DFT results

SnTlBr₃ in Cmcm, no. 63, Cl dopant on a Br site (Cl_Br) (4-fold site), 1/18 substitution by PBEsol => energy of substitution -0.21 eV
Y₈Ge₃TeSe₄ in R3̄m, no. 166, I dopant on a Se site (I_Se) (site 1 of 2), 1/8 substitution by LDA (remark: doubtful: it includes the strain energy of another functional's geometry) => energy of substitution 2.21 eV
Ge₂SbS₃ in P1̄, no. 2, Se dopant on a Sb site (Se_Sb), 1/6 substitution by rVV10 => energy of substitution 0.68 eV
ScMn3Ni8 in P3m1, Mo substituting for Mn (next to 3 Mn, 12 Ni and 1 Sc), 1 in 9 by MACE-MPA-0 (machine-learned potential) => energy of substitution 0.37 eV
Pb3CdSSe3 in P1, Ag substituting for Cd, 1 in 4 by r²SCAN+rVV10 (remark: doubtful: it includes the strain energy of another functional's geometry) => energy of substitution 1.52 eV
Mg9InSn2 in P4/mmm, Tl substituting for In, 1 in 4 by PBEsol => energy of substitution 0.12 eV
Al₂Ga₂AsSb₃ in P4̄m2, no. 115, Zn dopant on a Ga site (Zn_Ga), 1/8 substitution by LDA (remark: doubtful: it includes the strain energy of another functional's geometry) => energy of substitution 0.79 eV
PtCaSiGe₂ in I4mm, no. 107, Sc dopant on a Ca site (Sc_Ca), 1/5 substitution by r²SCAN+SOC => energy of substitution 0.81 eV